First-principles data

Calculations on the reaction RhCl(PF3)2* + Al* → Rh(PF3)2* + AlCl* on Rh(211) with rev-vdW-DF2 (remark: the barrier may be far too high, as the path may not begin at the reactant's lowest pose; the path may not begin at the reactant's pose; further bonds break past the saddle) yield a rhodium-chlorine distance in the activated complex (bond being broken) of 2.84 Å, a r(Cl···Al) of the newly forming bond in the transition structure of 2.58 Å, a TS imaginary mode frequency with a frozen slab (absolute value) of 88 cm-1, a net adsorbate charge at the transition state from Bader analysis of 0.79 e and a ΔE_ZPE‡ for the forward reaction of -0.02 eV.

With rev-vdW-DF2, we obtain for the reaction RhCl3* → RhCl2* + Cl* on Si-terminated MnP-type RhSi(011) (axes b < a < c) precovered with 7.6 Cl per nm² (lateral cell area: 1.58 nm²) (remark: the layer rearranges into a higher form than its reference, and a lower one may exist) a rhodium-chlorine distance in the activated complex (bond being broken) of 2.90 Å, a TS imaginary mode frequency with a frozen slab (absolute value) of 86 cm-1, a net adsorbate charge at the transition state from Bader analysis of -1.48 e and a ΔE_ZPE‡ for the forward reaction of -0.01 eV.